Computed values

compound	space group	case	theory	result
GeSiC	Imm2	ε = +3% along [100], all other strain components zero	optB88-vdW	energy relative to the unstrained cell 10.78 meV/atom; uniaxial stress, positive in tension 7.627 GPa
ordered Hg₀.₂₅Mg₀.₇₅Te	Amm2	uniaxial strain ε = -2% along [001]	r²SCAN	energy relative to the unstrained cell 0.920 meV/atom; uniaxial stress, positive in tension -0.416 GPa
ordered GaP₀.₂As₀.₂Sb₀.₆	R3m	uniaxial strain ε = +1% along [112̄0]	HSE	energy relative to the unstrained cell 0.852 meV/atom; uniaxial stress, positive in tension 1.008 GPa
Ba₂Cu₂STeSe	Cm	+2% equibiaxial strain in (001), other strain components zero	r²SCAN	energy relative to the unstrained cell 6.707 meV/atom; mean in-plane stress, positive in tension 1.956 GPa
NiAs-type MgSe	-	ε_biax = +1% in the (0001) plane	vdW-DF-C09	energy relative to the unstrained cell 1.799 meV/atom; mean in-plane stress, positive in tension 1.368 GPa
BaPbLu₄O₈	Amm2	ε_biax = +1.5% in the (001) plane	GGA-PBEsol	energy relative to the unstrained cell 4.324 meV/atom; mean in-plane stress, positive in tension 3.135 GPa
cubic CaF₂	-	ε = +1.5% along [110], all other strain components zero	GGA-PBEsol	energy relative to the unstrained cell 1.259 meV/atom; uniaxial stress, positive in tension 1.995 GPa
Hf₃PtSe₈	P3̄m1	ε_biax = +1.6% in the (0001) plane	rVV10	energy relative to the unstrained cell 5.277 meV/atom; mean in-plane stress, positive in tension 2.067 GPa
SiS	Cmc2₁	ε_biax = +3% in the (010) plane	HSE06+D3(BJ)	energy relative to the unstrained cell 15.61 meV/atom; mean in-plane stress, positive in tension 3.776 GPa
Sr2SnI6	C2/m	+3% biaxial strain in the (001) plane	rVV10	energy relative to the unstrained cell 5.962 meV/atom; mean in-plane stress, positive in tension 0.679 GPa
Cu₂ZnSiS₄	Pc	uniaxial strain ε = -1% along [100]	r²SCAN	energy relative to the unstrained cell 0.853 meV/atom; uniaxial stress, positive in tension -1.529 GPa
anti-K2NiF4-type Ca₄Bi₂O	-	+1.5% [100]/[001] shear strain	r²SCAN	energy relative to the unstrained cell 0.529 meV/atom; shear stress 0.427 GPa
Na2SiSeO6	R3	+1.5% biaxial strain in the (11-20) plane	r²SCAN	energy relative to the unstrained cell 3.179 meV/atom; mean in-plane stress, positive in tension 3.140 GPa
BaCF	C2/m	+1.2% biaxial strain in the (001) plane	BEEF-vdW	energy relative to the unstrained cell 1.120 meV/atom; mean in-plane stress, positive in tension 0.771 GPa
L12 Au₃Cu	-	+2.4% [110]/[001] shear strain	HSE	energy relative to the unstrained cell 0.732 meV/atom; shear stress 0.791 GPa
ordered InAs₀.₈Sb₀.₂	R3m	uniaxial strain ε = +1.5% along [112̄0]	DFT-LDA	energy relative to the unstrained cell 1.236 meV/atom; uniaxial stress, positive in tension 0.978 GPa
MgBeGe₂P₄	I4̄	+2% equibiaxial strain in (110), other strain components zero	PET-OMAD-S (machine-learned potential)	energy relative to the unstrained cell 8.644 meV/atom; mean in-plane stress, positive in tension 3.378 GPa
BaNiO₃	P6₃mc	ε = +3% along [112̄0], all other strain components zero	GGA-PBEsol	energy relative to the unstrained cell 5.318 meV/atom; uniaxial stress, positive in tension 4.181 GPa
In4GaAsSb4	Imm2	+1.2% biaxial strain in the (001) plane	GGA-PBEsol	energy relative to the unstrained cell 1.774 meV/atom; mean in-plane stress, positive in tension 0.724 GPa
spinel Si₃N₄	-	uniaxial strain ε = +0.8% along [001]	MS0	energy relative to the unstrained cell 0.986 meV/atom; uniaxial stress, positive in tension 3.681 GPa
K₃ZnF₆	P1̄	ε_biax = +1.5% in the (001) plane	GGA-PBEsol	energy relative to the unstrained cell 0.536 meV/atom; mean in-plane stress, positive in tension 0.372 GPa
rock-salt PbSe	Fm-3m	-1% biaxial strain in the (110) plane	vdW-DF-cx	energy relative to the unstrained cell 1.764 meV/atom; mean in-plane stress, positive in tension -0.982 GPa
SrCu2SiS3Se	P1	+1.6% biaxial strain in the (001) plane	r²SCAN	energy relative to the unstrained cell 4.253 meV/atom; mean in-plane stress, positive in tension 1.988 GPa
WMo₈	I4/mmm	ε_biax = +3.6% in the (100) plane	PET-MAD-S 1.6 (machine-learned potential)	energy relative to the unstrained cell 45.76 meV/atom; mean in-plane stress, positive in tension 13.28 GPa